DFT results

Q: What does r2SCAN+rVV10 give for 119Sn Mössbauer spectroscopy of C₆H₉Cl₃N₂O₅Sn (P1̄)?
A: The Sn isomer shift δ (vs. CaSnO₃ or SnO₂) is 0.43 mm/s, the ΔE_Q(Sn) is 0.18 mm/s, the principal component of the electric field gradient at the tin site is -2.09 ×10²¹ V/m² and the (V_xx − V_yy)/V_zz at the Sn site is 0.34.

Task: estimate the r²SCAN result for Be₂F₈GaK (C2/m).
Answer: minimum Be–F interatomic distance 1.47 Å, minimum Ga–F interatomic distance 1.87 Å and minimum K–F interatomic distance 2.72 Å

Q: What does r²SCAN give for RhPt2Zn4 (I4/mmm)?
A: The volume per atom is 15.2 Å^3/atom.

Task: estimate the r²SCAN result for W3Ir2N (P4132).
Answer: DOS at E_F with SOC 0.72 per eV per atom and E_coh (SOC) 6.95 eV per atom